DFT results

| compound | symmetry | method | result |
|---|---|---|---|
| Zn3V2O18P4 | Fmm2 | r²SCAN | m*_DOS (electrons) 4.4 m_e; Nc at 300 K 2.3e+20 per cm³; energy difference between the first and second conduction bands 0.19 eV; hole mass 13 m_e; hole DOS effective mass 8.7 m_e; valence band effective density of states Nv at 300 K 6.4e+20 per cm³ |
| C7H12Cl6N6O6 | C2 | r²SCAN+rVV10 | me* 2.70 m_e |
| CePbNa2Se4 | P2/m | r²SCAN+rVV10 | average Bader volume per Na atom 9.9 Å³; average Bader volume per Pb atom 24.9 Å³; average Bader volume per Ce atom 19.8 Å³; average Bader volume per Se atom 37.6 Å³ |
| TaLiK2O4 | I-4 | r²SCAN | me* 0.59 m_e |
| sodium sulfide | Pnma | r²SCAN shifted to the HSE06 gap | direct absorption onset at α = 1 μm⁻¹ 3.31 eV; calculated optical absorption onset relative to Eg 0.08 eV; direct absorption onset at α = 10 μm⁻¹ 4.17 eV; direct optical absorption coefficient α at λ = 589 nm 0.00 per μm; maximum theoretical PV efficiency for a 0.5-micrometer-thick absorber (direct absorption only) 2.2 % |
| TiSbS2 | R-3m | r²SCAN | Ti 3d PDOS at EF (states/eV/Ti atom) 1.15; Sb 5s PDOS at EF (states/eV/Sb atom) 0.045; Sb 5p PDOS at EF (states/eV/Sb atom) 0.43; S 3p PDOS at EF (states/eV/S atom) 0.11 |
| CeTl2P2S7 | P2_1/c | r²SCAN+rVV10 | energy offset ΔE to the next same-spin valence band 0.00 eV; depth of the opposite-spin valence-band top below the VBM 1.15 eV |
| BiYTl2S4 | P2/m | r²SCAN+rVV10 | volume per atom 26.3 A^3/atom |
| Cu2MgSr | Pmmn | r²SCAN | Vzz(Sr) -4.23 ×10²¹ V/m²; Sr quadrupolar asymmetry parameter ηQ 0.53; magnitude of CQ(Sr) 31.2 MHz; highest Sr NQR frequency 5.08 MHz; Vzz(Mg) 2.09 ×10²¹ V/m²; Mg quadrupolar asymmetry parameter ηQ 0.30 |
| Pd3NiRb2F12 | C2 | HSE | calculated direct band gap 2.54 eV |
| Sn2TaTi5 | P-4m2 | r²SCAN | net magnetization 0.38 T; P(EF) 28 % |
| Sr2CdO2Br2 | C2/m | r²SCAN shifted to the HSE06 gap | refractive index at 589 nm for light polarized at 54° to a 1.90; n (E ∥ b, λ = 589 nm) 1.91; refractive index n for 589 nm light polarised at 22° to the c axis 1.93 |
| Al8Ir2V | Immm | r²SCAN | V 3d PDOS at EF (states/eV/V atom) 0.46; Ir 5d PDOS at EF (states/eV/Ir atom) 0.14; Al 3p PDOS at EF (states/eV/Al atom) 0.084 |
| AlNiBa | P2_13 | r²SCAN | Ba 5d PDOS at EF (states/eV/Ba atom) 0.60; Ni 3d PDOS at EF (states/eV/Ni atom) 0.48; Al 3p PDOS at EF (states/eV/Al atom) 0.82 |
| Re24Ti5 | I-43m | r²SCAN | DOS at the Fermi level (SOC included) 0.84 per eV per atom |
| Ga6Hf5 | Cmmm | r²SCAN | volume per atom 18.2 A^3/atom |